cubic RbBr (1 1 0) [Pm-3m], 22.4 Å thick film; RPBE; E_vac − E_CBM: 1.2 eV
HfSSe, 2D slab; HSE; E_vac − E_CBM: 5.0 eV